Simulation summary

Q: What does DFT (LDA) give for a freestanding sheet of MoSTe (remark: doubtful)?
A: The ionisation energy is 5.7 eV.

Q: What does DFT (PBEsol) give for a sheet of Sn2S3Se (remark: doubtful)?
A: The ionisation energy is 6.8 eV.

Task: estimate the DFT (PBE) result for a freestanding sheet of S$_3$Br.
Answer: ionisation energy 5.3 eV

Q: What does hybrid DFT (HSE06) give for a freestanding sheet of SnGeSe$_2$ (+2% biaxial strain in its plane) (remark: doubtful)?
A: The ionisation energy is 5.0 eV.